DFT results

compound & space group & system & theory & remark & result \\
\hline
cubic elemental silicon (Si) & Fd-3m & bismuth replacing silicon at the Frank partial dislocation bordering an inserted extra plane, Burgers vector 1/3⟨111⟩, line along ⟨110⟩, fault plane (111), core structure: 5/7 ring, with every atom fourfold, one defect per 15.4 Å of line & r2SCAN meta-GGA & - & nearest-neighbour distance of Bi in the bulk, charge state +1 2.62 Å; Löwdin atomic charge on Bi in the bulk (q = +1) 0.31 e \\
an extra Bi atom in amorphous Si3N4 & - & charge -1, mean over cells' lowest sites & r2SCAN meta-GGA & this method missed its lab check; a learned potential made the glass; the guest binds to a flaw of the glass in some cells & nearest-neighbour distance from Bi 2.29 Å \\